MACE-MPA-0 (machine-learned potential) gives a neutral vacant lanthanum site (Va_{La}) (next to 2 P, 1 Sb and 3 Te) in rhombohedral La8SbP3Te4 in No. 166 (pure-element reservoirs, 32-atom supercell) a formation energy E_f of 2.9 eV.